Computed values

| Crystal | System | Method | Remark | Result |
|---|---|---|---|---|
| Si(111), with one F on each top Si atom | etch step (*Si)3Si• + C2F6(g) → (*Si)3SiF + CF3(CF2)(g) (the dangling bond taking F from C2F6), 1.15 nm² cell | HSE06-D3(BJ)//r2SCAN+rVV10 with a ωB97M-V cluster correction | not checked against measurements | binding energy of the reactant on the surface before reaction (negative if bound) -0.20 eV; reaction energy at infinite separation of both reactants and products -0.32 eV; ΔE_rxn (separated reactants → adsorbed products, before desorption) -0.47 eV; desorption energy of the gaseous reaction product 0.14 eV |
| α-cristobalite SiO₂(101) with 4.9 single Si-OH groups per nm² | reaction O-H* + Ru(EtCp)(dmpd) → O-Ru(EtCp)* + Hdmpd (first ligand exchange; dmpd = 2,4-dimethylpentadienyl), 1.63 nm² cell | RPBE//r2SCAN+rVV10 | not checked against measurements | pre-reaction adsorption energy, negative when bound 0.09 eV; E_rxn (separated products vs. separated reactants) 1.19 eV; reaction energy for the lowest-energy site found, between separated reactants and separated products 1.22 eV; ΔE_rxn from the separated reactants to the adsorbed products, prior to desorption 1.10 eV; energy cost of desorbing the gaseous product from the surface 0.08 eV |